First-principles data

LiPd2Ga (P4/mmm); r²SCAN; plasma energy ħω_p (r2SCAN): 6.05 eV; line resistivity at 8 nm linewidth and 300 K (square cross-section, r2SCAN): 15.7 μΩ cm; electrical resistivity due to phonon scattering at 77 K, calculated with Ziman's formula and the r2SCAN functional: 1.34 μΩ cm; τ_Drude (300 K, r2SCAN): 18.3 fs; r2SCAN phonon-limited TCR at 300 K: 0.356 % per K; ρ_max/ρ_min over crystal directions in r2SCAN: 1.65
WMoSe2S2 (P-3m1); HSE06+D3; cell volume per atom: 17.8 A^3/atom
Li3GeSb3Te7 (R3, no. 146); r²SCAN; E_form: -0.44 eV atom⁻¹
B2AsP (Pna21, no. 33); r²SCAN; density: 4.19 g/cc; energy relative to competing phases: 30 meV per atom; E_coh: 4.92 eV atom⁻¹